First-principles data

Calculations on ScGaO3 in C2/m with SevenNet-l3i5 (machine-learned potential) yield a formation energy from the elements of -2.71 eV atom⁻¹.
Calculations on Al₂NiAg in P-6m2 with DFT (r2SCAN) yield a formation energy from the elements of -0.26 eV atom⁻¹.
Calculations on Sn3CO8 in C2 with MACE-MPA-0 (machine-learned potential) yield a formation energy from the elements of -1.52 eV atom⁻¹.
Calculations on NiPtZr₂ in P4/mmm with DFT (r2SCAN) (remark: doubtful: it includes the strain energy of another functional's geometry) yield a formation energy from the elements of -0.66 eV atom⁻¹.